First-principles data

Compound  Space group  Functional  Remark  Result
CoGe2  Fm-3m  DFT-PBEsol  doubtful  N(E) within ~0.4 eV of EF 0.483 states/eV per atom
Mg4CuAg3Al4  P2/m  DFT-r2SCAN  -  N(E) within ~0.4 eV of EF 0.241 states/eV per atom; frequency of the highest optical mode at Γ in the computed cell 417.0 cm-1; formation energy referenced to the Imma phases of MgCuAl and MgAgAl 5.078 meV per atom
Hf2Ti3VN6  P-3m1  BEEF-vdW  -  N(E) within ~0.4 eV of EF 0.537 states/eV per atom
V3Mn6AlGa2  Immm  DFT (LDA)  doubtful  N(E) within ~0.4 eV of EF 0.886 states/eV per atom; spin polarization P close to the Fermi level -61.14 %; max. atomic spin moment ms 1.469 μB